MgGe₂WO₅ (P3m1), under an applied pressure of 0.5 GPa
functional: r2SCAN+rVV10
remark: doubtful
density of electronic states g(E) within roughly 0.2 eV on either side of the Fermi level: 0.228 states/eV per atom

CGeSi₄ (Imm2), -1.5% uniaxial strain parallel to [100]
functional: PBEsol
density of electronic states g(E) within roughly 0.2 eV on either side of the Fermi level: 0.094 states/eV per atom
strain energy: 1.793 meV per atom
applied uniaxial stress (σ > 0 for tension): -2.251 GPa

CoCuAl (F-43m)
functional: LDA
density of electronic states g(E) within roughly 0.2 eV on either side of the Fermi level: 0.795 states/eV per atom
avg. Fermi velocity vF: 3.171 10⁵ m/s

LiAuTaCl₆ (R3), -3% [1-100] uniaxial strain, lateral dimensions fixed
functional: LDA
remark: doubtful: the average over energy may be far from the value at the Fermi level itself, and can even change the other way
density of electronic states g(E) within roughly 0.2 eV on either side of the Fermi level: 0.607 states/eV per atom

SnPb8Si (Cm)
functional: PBEsol
density of electronic states g(E) within roughly 0.2 eV on either side of the Fermi level: 0.240 states/eV per atom

GaInNSb (R3m)
functional: r2SCAN+rVV10
density of electronic states g(E) within roughly 0.2 eV on either side of the Fermi level: 0.203 states/eV per atom

Sr2TiNbO6 (P4/mmm), +1.5% biaxial strain in the (001) plane
functional: r2SCAN
density of electronic states g(E) within roughly 0.2 eV on either side of the Fermi level: 0.227 states/eV per atom
strain energy: 6.898 meV per atom
direction-averaged in-plane stress σip (positive for tension): 5.582 GPa

Ge₃Sn₂C₃ (P3m1)
functional: PBEsol
density of electronic states g(E) within roughly 0.2 eV on either side of the Fermi level: 0.186 states/eV per atom